According to PET-OMat-S (machine-learned potential), triclinic K₂Li₈NbVO₁₀ in P1, #1 has a shear modulus (Hill average) of 42.38 GPa, a Young's modulus (Hill average) of 104.9 GPa, a Poisson's ratio (Hill average) of 0.237, a longitudinal speed of sound in a polycrystal of 6.423 km/s, a transverse speed of sound in a polycrystal of 3.769 km/s and an elastic Debye temperature of 558.1 K.
According to PBEsol, cubic NiCu in Pm3̄m, #221 has a mean Fermi velocity of 2.200 10⁵ m/s and a largest spin moment on one atom of 0.190 μB.
According to PBEsol, tetragonal WReO₆ in P4cc, #103 (external pressure of 2.5 GPa) has a lattice constant a of 5.338 Å, a lattice constant c of 7.551 Å, a density of 7.192 g/cm³, a mean distance to the nearest neighbour of 1.878 Å and a mean distance from the Re site to its 5 nearest neighbours of 1.875 Å.
According to rev-vdW-DF2, PbSiCSn in P3m1 has a lattice constant a of 3.308 Å, a lattice constant c of 17.70 Å, a density of 7.247 g/cm³, a mean distance to the nearest neighbour of 2.386 Å, a shortest distance from Si to its first shell of neighbours of 1.834 Å and a longest distance from Si to its first shell of neighbours of 1.994 Å.